According to r²SCAN, an O atom (bonded to 1 In and 3 Zn at 1.92 to 2.29 Å) in low-density a-InGaZnO4 (ρ = 5.53 g/cm³) (defect-free, quenched sample 3) (remark: such values missed their lab check; a learned potential made the glass) has an electric quadrupole coupling constant C_Q of the O-17 nucleus of -1.81 MHz and an asymmetry parameter η of the electric field gradient tensor of 0.23.
According to LAK on r2SCAN geometries, an O atom (bonded to 1 In, 1 Ga and 2 Zn at 1.96 to 2.23 Å) in amorphous In-Ga-Zn oxide (In:Ga:Zn = 4:1:1) (defect-free, quenched sample 3) (remark: such values missed their lab check; a learned potential made the glass; the sign means little, as η is near 1) has an electric quadrupole coupling constant C_Q of the O-17 nucleus of -1.86 MHz.
At the r²SCAN level, an O atom (bonded to 2 In and 1 Ga; 3.26 Å from the defect) at an O vacancy holding one H (charge +1; as H on metal; the missing O was bonded to 3 In and 1 Zn; nearest metals Zn at 1.9 Å, In at 2.1 Å, In at 2.5 Å, In at 2.6 Å and Zn at 3.5 Å) in amorphous In-Ga-Zn oxide (In:Ga:Zn = 2:1:1) (remark: such values missed their lab check; a learned potential made the glass) shows an electric quadrupole coupling constant C_Q of the O-17 nucleus of 4.89 MHz and an asymmetry parameter η of the electric field gradient tensor of 0.44.
According to r²SCAN, an O atom (bonded to 2 Ga and 1 Zn; 3.58 Å from the defect) at an O vacancy (charge 0; the missing O was bonded to 2 Ga and 1 Zn; nearest metals Ga at 1.4 Å, Zn at 1.8 Å, Ga at 2.1 Å, Ga at 3.3 Å and Zn at 3.3 Å) in amorphous Ga-Zn mixed oxide with a molar Ga-to-Zn ratio of 1:1 (remark: such values missed their lab check; a learned potential made the glass) has an electric quadrupole coupling constant C_Q of the O-17 nucleus of 5.91 MHz and an asymmetry parameter η of the electric field gradient tensor of 0.36.
According to LAK on r2SCAN geometries, an O atom (bonded to 2 In, 1 Ga and 1 Zn; 3.76 Å from the defect) at interstitial H (charge -1; as H on metal; nearest metals In at 1.8 Å, Zn at 1.9 Å, In at 2.3 Å, Ga at 2.5 Å and Zn at 3.4 Å) in amorphous In-Ga-Zn oxide (In:Ga:Zn = 5:1:3) (remark: such values missed their lab check; a learned potential made the glass; usually not the lowest form at this charge) has an electric quadrupole coupling constant C_Q of the O-17 nucleus of 1.53 MHz.
At the LAK on r2SCAN geometries level, an O atom (bonded to 1 In and 2 Ga; 3.96 Å from the defect) at interstitial H (charge -1; as a hydroxyl; nearest metals Ga at 2.3 Å, Ga at 2.5 Å, In at 2.7 Å, Ga at 2.9 Å and In at 3.1 Å) in amorphous In-Ga mixed oxide with a molar In-to-Ga ratio of 1:2 (remark: such values missed their lab check; a learned potential made the glass; metals trap two of the electrons, and in HSE06 such forms are almost never as stable as charge +1) shows an electric quadrupole coupling constant C_Q of the O-17 nucleus of 5.28 MHz.
According to r²SCAN, an O atom (bonded to 4 In; 3.85 Å from the defect) at interstitial H (charge -1; as a hydroxyl; nearest metals In at 2.6 Å, Ga at 2.7 Å, In at 2.7 Å, In at 3.1 Å and Zn at 3.2 Å) in a-InGaZnO (In:Ga:Zn = 10:1:1) (remark: such values missed their lab check; a learned potential made the glass; metals trap two of the electrons, and in HSE06 such forms are almost never as stable as charge +1; includes a lasting rearrangement of the glass) has an electric quadrupole coupling constant C_Q of the O-17 nucleus of -1.73 MHz and an asymmetry parameter η of the electric field gradient tensor of 0.68.
According to r²SCAN, an O atom (bonded to 1 In, 1 Ga and 2 Zn; 2.73 Å from the defect) at an O vacancy holding one H (charge -1; as H on metal; the missing O was bonded to 1 In, 2 Ga and 1 Zn; nearest metals Ga at 1.8 Å, In at 2.0 Å, In at 2.2 Å, Zn at 2.5 Å and In at 3.2 Å) in a-InGaZnO (In:Ga:Zn = 1:2:1) (remark: such values missed their lab check; a learned potential made the glass; the structure isn't a minimum in HSE06; metals trap two of the electrons, and in HSE06 such forms are almost never as stable as charge +1) has an electric quadrupole coupling constant C_Q of the O-17 nucleus of -2.29 MHz and an asymmetry parameter η of the electric field gradient tensor of 0.62.
At the LAK on r2SCAN geometries level, an O atom (bonded to 1 In and 2 Ga; 3.02 Å from the defect) at an O vacancy (charge 0; the missing O was bonded to 1 Ga and 2 Zn; nearest metals Zn at 1.6 Å, Ga at 1.6 Å, Zn at 2.2 Å, Zn at 2.6 Å and Ga at 3.3 Å) in a-InGaZnO (In:Ga:Zn = 1:3:6) (remark: such values missed their lab check; a learned potential made the glass) shows an electric quadrupole coupling constant C_Q of the O-17 nucleus of 4.40 MHz.